Simulation summary

8H-ZnS [P63mc] was studied in DFT-PBEsol, where its frequency of the lowest Γ-point optical mode (negative values denote imaginary frequencies) equals 33.22 cm⁻¹.
Within DFT (r2SCAN), Zn2SnSiN4 [I-4] is found to have a frequency of the lowest Γ-point optical mode (negative values denote imaginary frequencies) of 162.1 cm⁻¹, an average high-frequency dielectric constant of 5.695 and a long-wavelength index of refraction (isotropic average) of 2.386.
Within DFT-PBEsol, Hf2W2N3 [Imm2] is found to have a frequency of the lowest Γ-point optical mode (negative values denote imaginary frequencies) of 100.1 cm⁻¹, an electron-phonon coupling strength λ of 1.052 and an electronic MFP λe (T = 300 K) of 2.122 nm.
W3VCN [Imm2] was studied in PET-MAD-S 1.6 (machine-learned potential), where its frequency of the lowest Γ-point optical mode (negative values denote imaginary frequencies) equals 96.50 cm⁻¹.
LaRu2Si2N [I4/mmm] (+3% uniaxial strain along [110], other dimensions held) was studied in PET-OMat-S (machine-learned potential), where its frequency of the lowest Γ-point optical mode (negative values denote imaginary frequencies) equals 25.62 cm⁻¹.
Ga4BAs5 [I-4m2] (+1% uniaxial strain along [100]) was studied in GFN1-xTB (tight binding), where its frequency of the lowest Γ-point optical mode (negative values denote imaginary frequencies) equals 43.87 cm⁻¹.
Rb2PbSb2 [Ibam] was studied in vdW-DF-C09, where its frequency of the lowest Γ-point optical mode (negative values denote imaginary frequencies) equals 30.13 cm⁻¹.
NaBiHf2O6 [Imm2] (-1% uniaxial strain along [001]) was studied in MACE-MPA-0 (machine-learned potential), where its frequency of the lowest Γ-point optical mode (negative values denote imaginary frequencies) equals -27.95 cm⁻¹.